First-principles data

We ran r2SCAN on ordered Zr0.75Ti0.25Mn2 in P1, No. 1 and found that its largest sphere-integrated spin magnetic moment is 3.25 μB.
When AgPd in Pmmn, No. 59 is calculated with r2SCAN, the imaginary part of the interband dielectric function at 0.5 eV is 37, the imaginary part of the interband dielectric function at 0.75 eV is 26, the imaginary part of the interband dielectric function at 1 eV is 24, the imaginary part of the interband dielectric function at 1.25 eV is 24, the imaginary part of the interband dielectric function at 1.5 eV is 22 and the imaginary part of the interband dielectric function at 2 eV is 17.
We ran r2SCAN+rVV10 on C13H9BF2N2O in Cc, No. 9 and found that its ΔE_hull is 270 meV per atom, its E_coh is 5.40 eV atom⁻¹ and its theoretical density is 1.58 g/cc.
When Pt3MgCa3 in Cmcm, No. 63 is calculated with r2SCAN, the shortest Mg–Pt bond length is 2.63 Å, the shortest Pt–Pt bond length is 2.67 Å and the shortest Ca–Pt bond length is 3.01 Å.
When Fe3Ba3O8 in Amm2, No. 38 is calculated with r2SCAN+U, the logarithmic derivative of the magnetic moment with respect to volume is 0.13 and the bulk modulus of elasticity is 104 GPa.
We ran r2SCAN on Ti5ON4 in Immm, No. 71 and found that its elastic constant C44 is 140 GPa, its elastic constant C55 is 221 GPa and its elastic constant C66 is 149 GPa.
We ran r2SCAN+rVV10 on C14H16ClNO2 in P21, No. 4 and found that its formation energy from the elements is -0.20 eV atom⁻¹.
When BaAu4Sn in C2/m is calculated with r2SCAN, the 5p orbital population per Ba atom (occupied states) is 6.0, the normalized first moment of the occupied Ba 5p projected density of states about EF is -13.87 eV, the 5d orbital population per Au atom (occupied states) is 9.7, the normalized first moment of the occupied Au 5d projected density of states about EF is -4.49 eV, the 5s orbital population per Sn atom (occupied states) is 1.7 and the normalized first moment of the occupied Sn 5s projected density of states about EF is -7.33 eV.